| Compound | Space group | Case | Theory | Result |
|---|---|---|---|---|
| KScO2 | P6_3/mmc | - | DFT-LDA | lowest optical-branch frequency at the BZ center (negative for an imaginary mode) 81.43 cm^-1; average electronic part of the relative permittivity 3.970; long-wavelength refractive index n∞ averaged over polarisation directions 1.992; extraordinary minus ordinary refractive index -0.173 |
| CaLa2Cu | P4mm | - | PET-MAD-S 1.6 (machine-learned potential) | lowest optical-branch frequency at the BZ center (negative for an imaginary mode) 55.75 cm^-1 |
| BaRuAs | P4/nmm | - | MACE-MPA-0 (machine-learned potential) | lowest optical-branch frequency at the BZ center (negative for an imaginary mode) 55.62 cm^-1 |
| CuCdGaS3 | Cm | +3% biaxial strain in the (001) plane | DFT (PBEsol) | lowest optical-branch frequency at the BZ center (negative for an imaginary mode) 59.95 cm^-1 |